## amorphous InGaZnO4, Ga atom (bonded to 5 O; 3.53 Å from the defect) at an O vacancy holding one H (charge -1; as H on metal; the missing O was bonded to 2 Ga and 1 Zn; nearest metals In at 2.0 Å, In at 2.1 Å, In at 2.4 Å, Ga at 2.8 Å and Ga at 3.5 Å)
HSE06 on r2SCAN geometries results
remark: such values missed their lab check; a learned potential made the glass; it may ionize in a larger cell; metals trap two of the electrons, and in HSE06 such forms are almost never as stable as charge +1
⁷¹Ga quadrupolar coupling constant C_Q: 30.8 MHz

## silanol-terminated alpha-cristobalite SiO₂ (101) surface, 4.9 OH nm⁻², all single silanols, etch step (*NH)(*O)2SiF + HF(g) + HF(g) → (*O)2SiF2···*NH2 + HF(g) (HF adding across the Si-N back bond, with a second HF as the proton's relay; NH in place of one of the site's O neighbours), 1.63 nm^2 surface supercell
ωB97M-V//r2SCAN+rVV10 results
remark: r2SCAN+rVV10 missed its lab check on barriers
reaction barrier with respect to the adsorbed reactant: 0.56 eV
apparent activation barrier relative to the separated reactants: -0.34 eV
E_a,rev (from the adsorbed products): 0.40 eV

## Si(100)-(2×1), with one H on each dimer atom, surface Si atom (bonded to 3 Si, and to N of the adsorbate; 1.2 Å below the adsorbate-free surface's top heavy atom) beside reacted NF3 (split into FN (on Si) and 2 × F (on Si)), coverage 0.85 per nm²
HSE06 ΔSCF on r2SCAN+rVV10 geometries results
remark: other products may be lower
Si 2p3/2 binding energy (referenced to the vacuum level of the adsorbate-free surface, calibrated to one measured line): 104.65 eV
Si 2p3/2 core-level shift with respect to the substrate line: 0.74 eV